Computed values

Crystal & Symmetry & Functional & Remark & Alloy formation enthalpy from the I4/mmm parent compounds V3Ni2 and V3Pt2 [meV per atom] \\
\hline
orthorhombic V6NiPt3 & No. 38 & SOGGA & doubtful: a label or description may not fit the structure that was computed & 1.046 \\
orthorhombic V6Ni3Pt & No. 38 & r²SCAN & doubtful: the cell and its end members may not have kept one structure & -6.606 \\